Computed values

Calculations on Cd₅CaAs₄ in P-3m1, no. 164 (on the lattice of CaMg5As4) with DFT (LDA) yield a density of states within about 0.2 eV of the Fermi level of 0.159 states/eV per atom.
With GW (G0W0@HSE06), we obtain for ordered Sn₀.₁₂₅Si₀.₈₇₅ in Pmm2, no. 25 (on the lattice of GeSi7) a theoretical smallest direct gap of 0.964 eV.
With WC, we obtain for TaNbCo2Si2 in P-4m2 (+1.5% biaxial strain in the (001) plane) an energy relative to the unstrained cell of 7.857 meV/atom and a mean in-plane stress, positive in tension of 5.696 GPa.
With DFT (PBEsol), we obtain for Al₅CoMo in P4/mmm, no. 123 a density of states within about 0.2 eV of the Fermi level of 0.589 states/eV per atom, a spin polarisation near the Fermi level of -5.99 %, a shear modulus (Hill average) of 72.22 GPa, a Young's modulus (Hill average) of 184.6 GPa, an elastic constant C11 of 219.7 GPa and an elastic constant C12 of 88.44 GPa.
Calculations on Bi₄Sr₃BaCs₄ in I-42m, no. 121 (+1.6% biaxial strain in the (001) plane) with hybrid DFT (HSE06) yield a theoretical smallest direct gap of 1.220 eV, an energy relative to the unstrained cell of 1.670 meV/atom and a mean in-plane stress, positive in tension of 0.314 GPa.
Calculations on GaAlAsBi in P3m1 with DFT (PBEsol) yield a formation energy of -0.1 eV per atom.
With hybrid DFT (HSE06), we obtain for GaInLi₂SeTe₃ in P1, no. 1 (at 6 GPa) (remark: without LO-TO splitting) a highest zone-center phonon frequency of 369 cm⁻¹.
Calculations on CsCl-type RhMn (+2.4% biaxial strain in the (110) plane, other dimensions held) with CHGNet 0.3.0 (machine-learned potential) yield an energy relative to the unstrained cell of 10.04 meV/atom and a mean in-plane stress, positive in tension of 4.252 GPa.
With DFT (PBEsol), we obtain for Hg₂MgO₃ in Pmm2, no. 25 a formation energy of -1.0 eV per atom.
Calculations on Ag8CuNi in Cmmm with EAM (force field) (remark: without LO-TO splitting) yield a highest zone-center phonon frequency of 197 cm⁻¹.
Calculations on SnY₂C in R-3m, no. 166 with PET-OMat-S (machine-learned potential) yield a shear modulus (Hill average) of 45.08 GPa, a Young's modulus (Hill average) of 112.2 GPa, an elastic constant C11 of 145.0 GPa, an elastic constant C12 of 39.03 GPa, an elastic constant C13 of 38.19 GPa and an elastic constant C33 of 137.4 GPa.
Calculations on WCo in Pm-3m, no. 221 with DFT (PBEsol) (remark: not the ground state) yield a volume of 13 Å³ per atom.
Calculations on IrLiTe₂ in P-3m1, no. 164 with hybrid DFT (HSE06) yield a theoretical smallest direct gap of 1.043 eV.
With DFT (PBEsol), we obtain for MoNi2 in Fd-3m (remark: without LO-TO splitting) a highest zone-center phonon frequency of 438 cm⁻¹.
With DFT (r2SCAN), we obtain for AgSiSb in R3m, no. 160 a volume of 28 Å³ per atom.
With vdW-DF2, we obtain for InCu₂Sr₂Si in P4mm, no. 99 (on the lattice of Sr2Ir2InSi) a density of states within about 0.2 eV of the Fermi level of 0.613 states/eV per atom.